formula & system & functional & remark & ¹¹⁵In NQCC (C_Q) [MHz] & EFG asymmetry parameter η \\
\hline
amorphous InGaZnO$_{4}$ quenched at 270 K/ps & In atom (bonded to 5 O; 3.17 Å from the defect) at interstitial H (charge -1; as a hydroxyl; nearest metals Zn at 2.1 Å, Ga at 2.3 Å, Ga at 2.5 Å, In at 2.9 Å and In at 3.2 Å) & r²SCAN & such values missed their lab check, which had only other elements; a learned potential made the glass; metals trap two of the electrons, and in HSE06 such forms are almost never as stable as charge +1; includes a lasting rearrangement of the glass & 254 & 0.69 \\